Calculations on Na3CeBr6 in No. 5 with r²SCAN+U yield an occupation n_5d per Ce atom of 1.6, an occupation n_4f per Ce atom of 1.2, a DOS-weighted average of E − E_VBM over occupied Ce 4f states of -0.18 eV, an occupation n_4p per Br atom of 5.5 and a DOS-weighted average of E − E_VBM over occupied Br 4p states of -2.30 eV.